First-principles data

TiSi2-type RuAl2, Br_Ru center, 1 in 8; optB88-vdW (remark: doubtful: it includes the strain energy of another functional's geometry); substitution energy E_sub: 5.90 eV
ordered Al0.5Ga0.5 (Amm2), Cd_Al center (next to 8 Al and 2 Ga), 1 in 15; OFR2 (remark: doubtful: it includes the strain energy of another functional's geometry); substitution energy E_sub: 0.32 eV
ordered In0.625Ga0.375Se (P3m1), Si_In center (site 5 of 5), 1 in 15; r2SCAN+D4 (remark: doubtful: it includes the strain energy of another functional's geometry); substitution energy E_sub: 1.96 eV
wurtzite MgSe, Bi_Se center, 1 in 36; vdW-DF-C09 (remark: doubtful: it includes the strain energy of another functional's geometry); substitution energy E_sub: 3.98 eV
La3Ag4Sn2Ge2 (C2/m), In_Sn center, 1 in 6; PET-MAD-S 1.6 (machine-learned potential); substitution energy E_sub: 0.32 eV
Sc4NS (C2/m), Cl_N center, 1 in 6; vdW-DF2 (remark: doubtful: it includes the strain energy of another functional's geometry); substitution energy E_sub: 1.56 eV
GeBi2Te4 (R-3m), P substituting for Te (3-fold site), 1 in 16; LDA (remark: doubtful: it includes the strain energy of another functional's geometry); substitution energy E_sub: 0.96 eV
La2Cu4AlSn3 (C222), Zn_Sn center (4-fold site), 1 in 9; r2SCAN+SOC; substitution energy E_sub: 0.55 eV
TiS2 (I41/amd), Te_Ti center, 1 in 8; HSE06 (remark: doubtful: it includes the strain energy of another functional's geometry); substitution energy E_sub: 4.79 eV
ordered Hf0.5Ti4.5Ge3 (P312), As_Ge center, 1 in 12; SOGGA (remark: doubtful: it includes the strain energy of another functional's geometry); substitution energy E_sub: -0.52 eV
Hf2NiCu3Al2 (P3m1), Zr substituting for Hf (14-fold site), 1 in 8; r2SCAN; substitution energy E_sub: -0.08 eV
LaIrSiN (P4/nmm), Bi substituting for Ir, 1 in 8; r2SCAN; substitution energy E_sub: 5.52 eV
tetragonal HfO2, Re_Hf center, 1 in 16; r2SCAN (remark: doubtful: two programs disagree under PBEsol); substitution energy E_sub: 8.52 eV
Zr2Si (I4/mcm), Nb_Zr center, 1 in 16; rVV10 (remark: doubtful: it includes the strain energy of another functional's geometry); substitution energy E_sub: 0.26 eV
Ti3SiO (Cmcm), As_Si center, 1 in 6; HSE06; substitution energy E_sub: -0.35 eV
MgTiNi4 (F-43m), Au_Ni center, 1 in 16; r2SCAN+rVV10; substitution energy E_sub: 0.45 eV